DFT results

At the r2SCAN+rVV10 level, monoclinic K2SnI2Cl2 [C2/m] shows a hole mass (at 5° from c) of 0.64 m_e, a hole mass (along b) of 0.90 m_e and a hole mass (at 5° from the normal to the bc plane) of 4.8 m_e.